{"formula": "RbKZnSn", "sg": "P21/m", "xc": "r2SCAN", "number of electrons in occupied 4p states per Rb atom": 6.0, "centroid of the occupied Rb 4p PDOS (E_VBM = 0) [eV]": -12.64, "number of electrons in occupied 3p states per K atom": 6.0, "centroid of the occupied K 3p PDOS (E_VBM = 0) [eV]": -15.28, "number of electrons in occupied 3d states per Zn atom": 10, "centroid of the occupied Zn 3d PDOS (E_VBM = 0) [eV]": -7.14}
{"formula": "InCuY2Se4", "sg": "Cmcm", "xc": "r2SCAN+rVV10", "bulk modulus K [GPa]": 52}